Simulation summary

Crystal	Space group	System	Functional	Remark	Result
HfZrO4	Pc	La on Hf's site next to Si on Hf's site, polar orthorhombic phase, Hf and Zr in alternate (001) planes, charge 0, spin 1/2, about C1 symmetry	PBEsol on HSE06 geometries	a lower, rearranged state exists	summed spin population Σρ(Hf) -0.01 electrons; summed spin population Σρ(La) 0.01 electrons; summed spin population Σρ(O) 1.00 electrons; summed spin population Σρ(Si) 0.00 electrons; summed spin population Σρ(Zr) 0.00 electrons
zircon-type HfSiO₄	-	manganese substituting for hafnium, charge -1, spin 2, approx. C2v	PBEsol on HSE06 geometries	-	summed spin population Σρ(Hf) 0.02 electrons; summed spin population Σρ(Mn) 3.69 electrons; summed spin population Σρ(O) 0.27 electrons; summed spin population Σρ(Si) 0.02 electrons
monoclinic HfO₂	-	complex formed by scandium substituting for hafnium and magnesium substituting for hafnium, q = 0, S = 1/2, approximately C1 symmetry	HSE06 hybrid DFT	-	summed spin population Σρ(Hf) -0.01 electrons; summed spin population Σρ(Mg) 0.00 electrons; summed spin population Σρ(O) 1.01 electrons; summed spin population Σρ(Sc) 0.00 electrons